Computed values

We ran ωB97X-D3(BJ) on gaseous Mo(SiH2ClNC(CH3)3)((CH3)3CN)Cl3 and found that its total dipole moment is 4.31 D.
When gaseous Ti(OH)F3 is calculated with ωB97X-D3(BJ), the total dipole moment is 2.52 D.
When gaseous ScCp2(SiH3) (name: bis(cyclopentadienyl)(silyl)scandium) is calculated with ωB97M-V without VV10//ωB97X-D3(BJ), the permanent dipole moment is 4.41 D.